triclinic Y-Ir-Zn compound Y8IrZn2 (P-1) was studied in DFT-r2SCAN, where its lattice parameter along the a axis equals 5.112 Å, its unit-cell edge length b equals 6.719 Å and its c equals 9.199 Å.